Calculated properties

| formula | symmetry | functional | remark | reaction energy for loss of solid PbO [eV per formula unit of PbO] |
|---|---|---|---|---|
| Pb5Ta4O15 | P-3m1, no. 164 | r2SCANh | the crystal is unstable | -0.40 |